{"compound": "vacant O site near the boundary between non-crystalline Al2O3 and non-crystalline SiO2", "system": "d_int = 1.2 Å (in a-Al2O3, from interface #1)", "method": "TASK", "remark": "one site in one model; a metastable level in HSE06; includes a wider rearrangement of the stack; the same calculation in HSE06 missed its lab check", "ε(+1/0) − E_VBM, a-Al2O3 [eV]": 3.59}